| crystal | system | functional | remark | electronic energy of the singlet relative to the triplet [eV] |
|---|---|---|---|---|
| gaseous TaHCl⁻ | triplet, anion of: chlorohydridotantalum | r²SCAN-D4//ωB97X-D3(BJ) | the singlet is spin-contaminated, so the true gap is probably about twice this; a ground state's spin is unsure | -0.01 |
| gaseous MoCpF | name: (cyclopentadienyl)fluoromolybdenum | ωB97M-V//ωB97X-D3(BJ) | the singlet is spin-contaminated, so the true gap is probably about twice this | 0.18 |
| gaseous Ni(OMe)⁺ | triplet, cation of: methoxonickel | ωB97M-V//ωB97X-D3(BJ) | the singlet is spin-contaminated, so the true gap is probably about twice this | 0.35 |
| gaseous MoH(CO)2⁺ | triplet, cation of: dicarbonylhydridomolybdenum | ωB97M-V//ωB97X-D3(BJ) | the singlet is spin-contaminated, so the true gap is probably about twice this; a ground state's spin is unsure | 0.32 |
| gaseous AlMe(acac)⁻ | triplet, anion of: (acetylacetonato)(methyl)aluminium | B2GP-PLYP-D3(BJ)//ωB97X-D3(BJ) | the singlet is spin-contaminated, so the true gap is probably about twice this; a ground state's spin is unsure | 0.02 |
| gaseous TiCl2(NEt2)⁻ | triplet, anion of: dichloro(diethylamido)titanium | ωB97M-V//ωB97X-D3(BJ) | the singlet is spin-contaminated, so the true gap may differ much | 0.23 |
| gaseous MnO2F | name: fluorodioxomanganese | B2GP-PLYP-D3(BJ)//ωB97X-D3(BJ) | the singlet is spin-contaminated, so the true gap is probably about twice this; a ground state's spin is unsure; spin-contaminated | -0.84 |
| gaseous NiCp⁺ | triplet, cation of: (cyclopentadienyl)nickel | B2GP-PLYP-D3(BJ)//ωB97X-D3(BJ) | the singlet is spin-contaminated, so the true gap is probably about twice this | 0.29 |
| gaseous IrF2Cl2⁻ | triplet, anion of: dichlorodifluoroiridium | r²SCAN-D4//ωB97X-D3(BJ) | the singlet is spin-contaminated, so the true gap is probably about twice this | 0.34 |
| gaseous WH2Cl2 | name: dichlorodihydridotungsten | PBE0-D3(BJ)//ωB97X-D3(BJ) | the singlet is spin-contaminated, so the true gap is probably about twice this | 0.30 |
| gaseous Ru(NH2)2 | name: diamidoruthenium | B2GP-PLYP-D3(BJ)//ωB97X-D3(BJ) | the singlet is spin-contaminated, so the true gap is probably about twice this; a ground state's spin is unsure | 0.26 |
| gaseous Ta(O)H | name: hydridooxotantalum | ωB97M-V//ωB97X-D3(BJ) | the singlet is spin-contaminated, so the true gap may differ much; a ground state's spin is unsure | 0.02 |
| gaseous MoOCl⁻ | triplet, anion of: chlorooxomolybdenum | PBE0-D3(BJ)//ωB97X-D3(BJ) | the singlet is spin-contaminated, so the true gap is probably about twice this; a ground state's spin is unsure | 0.29 |
| gaseous ZrF(OH) | name: fluoro(hydroxo)zirconium | B2GP-PLYP-D3(BJ)//ωB97X-D3(BJ) | the singlet is spin-contaminated, so the true gap may differ much; a ground state's spin is unsure | 0.10 |
| gaseous TaCl2I | name: dichloroiodotantalum | ωB97M-V//ωB97X-D3(BJ) | the singlet is spin-contaminated, so the true gap may differ much; a ground state's spin is unsure | 0.05 |
| gaseous Ti(OEt)⁺ | triplet, cation of: ethoxotitanium | PBE0-D3(BJ)//ωB97X-D3(BJ) | the singlet is spin-contaminated, so the true gap is probably about twice this | 0.42 |
| gaseous MoMe5⁻ | triplet, anion of: pentamethylmolybdenum | B2GP-PLYP-D3(BJ)//ωB97X-D3(BJ) | the singlet is spin-contaminated, so the true gap is probably about twice this | 0.43 |
| gaseous Si(OH)⁻ | triplet, anion of: hydroxosilicon | r²SCAN-D4//ωB97X-D3(BJ) | the singlet is spin-contaminated, so the true gap is probably about twice this | 0.15 |
| gaseous Mo(NtBu)(NH2)⁺ | triplet, cation of: amido(tert-butylimido)molybdenum | ωB97M-V//ωB97X-D3(BJ) | the singlet is spin-contaminated, so the true gap is probably about twice this | 0.36 |
| gaseous Ir(O)H2⁺ | triplet, cation of: dihydridooxoiridium | ωB97M-V//ωB97X-D3(BJ) | the singlet is spin-contaminated, so the true gap is probably about twice this | 0.36 |
| gaseous RhO3⁻ | triplet, anion of: rhodium trioxide | r²SCAN-D4//ωB97X-D3(BJ) | the singlet is spin-contaminated, so the true gap is probably about twice this | 0.33 |
| gaseous Re(O)Me | name: methyloxorhenium | B2GP-PLYP-D3(BJ)//ωB97X-D3(BJ) | the singlet is spin-contaminated, so the true gap is probably about twice this | 0.33 |
| gaseous Ti(OEt)⁻ | triplet, anion of: ethoxotitanium | r²SCAN-D4//ωB97X-D3(BJ) | the singlet is spin-contaminated, so the true gap is probably about twice this | 0.38 |
| gaseous NiI⁻ | triplet, anion of: nickel monoiodide | B2GP-PLYP-D3(BJ)//ωB97X-D3(BJ) | the singlet is spin-contaminated, so the true gap is probably about twice this; a ground state's spin is unsure; an electronic state is unsure | -0.68 |
| gaseous TaCl | name: tantalum monochloride | r²SCAN-D4//ωB97X-D3(BJ) | the singlet is spin-contaminated, so the true gap is probably about twice this; a ground state's spin is unsure | -0.01 |
| gaseous IrFCl2 | name: dichlorofluoroiridium | ωB97M-V//ωB97X-D3(BJ) | the singlet is spin-contaminated, so the true gap is probably about twice this | 0.31 |
| gaseous BH(CO) | name: carbonylhydridoboron | PBE0-D3(BJ)//ωB97X-D3(BJ) | the singlet is spin-contaminated, so the true gap is probably about twice this | 0.27 |
| gaseous RhI4⁺ | triplet, rearranged, cation of: rhodium tetraiodide | PBE0-D3(BJ)//ωB97X-D3(BJ) | the singlet is spin-contaminated, so the true gap is probably about twice this; a ground state's spin is unsure | 0.03 |
| gaseous WO(OMe)⁺ | triplet, cation of: methoxooxotungsten | B2GP-PLYP-D3(BJ)//ωB97X-D3(BJ) | the singlet is spin-contaminated, so the true gap may differ much; a ground state's spin is unsure | 0.12 |
| gaseous Mo(O2CH)3⁺ | triplet, cation of: tris(formato)molybdenum | r²SCAN-D4//ωB97X-D3(BJ) | the singlet is spin-contaminated, so the true gap is probably about twice this | 0.41 |
| gaseous TiCp(OH)2⁻ | triplet, anion of: (cyclopentadienyl)dihydroxotitanium | r²SCAN-D4//ωB97X-D3(BJ) | the singlet is spin-contaminated, so the true gap may differ much; a ground state's spin is unsure | 0.10 |
| gaseous Rh(MeCp)2⁻ | triplet, anion of: bis(methylcyclopentadienyl)rhodium | B2GP-PLYP-D3(BJ)//ωB97X-D3(BJ) | a ground state's spin is unsure | -0.25 |